DFT results

## I* on Ir(111) in the presence of 1.9 adsorbed MeCp per nm², simulation cell of 1.61 nm² in the surface plane
RPBE//rev-vdW-DF2 results
remark: the same calculation in rev-vdW-DF2 missed its lab check on clean surfaces
E_ads (negative if bound): -2.05 eV

## HI adsorbed on Ru(0001) with an Cl precoverage of 5.9 nm⁻², simulation cell of 1.02 nm² in the surface plane
optB88-vdW//rev-vdW-DF2 results
remark: the same calculation in rev-vdW-DF2 missed its lab check on clean surfaces
E_ads (negative if bound): -0.92 eV